formula  symmetry  case  method  remark  result
MgO  Fm-3m  Gd on Mg's site, in the growth that favours it most, with chemical potentials relative to the elements of -0.45 eV for Gd and 0 eV for Mg  r2SCAN with HSE06 band edges  the guest's 4f shell is frozen; not checked against measurements  E_f(q = +1, E_F = E_VBM) -2.42 eV; formation energy (E_F = E_g/2) 0.85 eV
substitutional Al at the Hf site in an amorphous HfO2 stack between Ti3AlC(001) electrodes  -  site coordinated to 1 Al and 5 O, 2.9 Å from the electrode's surface plane at interface 1, 7.2×10¹³ cm⁻²  DFT (r2SCAN)  one site in one model; includes a wider rearrangement of the stack; not checked against measurements  E_f at the electrode Fermi level, relative to fcc Al and hcp Hf 1.26 eV